{"compound": "gas-phase reaction TiF(OMe)3 → Ti(OMe)3 + F", "method": "ωB97M(2)//PBE0-D3(BJ)", "bond dissociation enthalpy at 298 K [kJ/mol]": 563.9}
{"compound": "gas-phase reaction TiF4(NH2Me) → TiF4 + MeNH2", "method": "PBE0-D3(BJ)", "Ti-N distance to the leaving ligand in the reactant [Å]": 2.284, "total Wiberg-Mayer bond order to the leaving ligand": 0.30, "relaxed force constant of the bond that breaks [N/m]": 83, "Bader charge on the leaving ligand in the reactant [e]": 0.12, "electronic dissociation energy to unrelaxed fragments [kJ/mol]": 127}